Calculated properties

| Compound | Case | Theory | Mean length of the stretching bonds [Å] |
|---|---|---|---|
| hydroxylated (101) face of α-cristobalite SiO$_2$ with 4.9 OH nm⁻² present as single silanols | band of the symmetric C-H stretch of CH3 bonded to C (mixed with the antisymmetric C-H stretch of CH3 bonded to N; one mode per cell) at the reacting site before the step O-Hf(NEtMe)(OH)2* + H2O → O-Hf(OH)3* + HNEtMe (earlier: Hf(NEtMe)4 binds at O-H and loses NEtMe as HNEtMe, then H2O replaces the grafted group's NEtMe with OH, releasing HNEtMe (twice)), 1.6 nm² surface cell | rev-vdW-DF2 | 1.102 |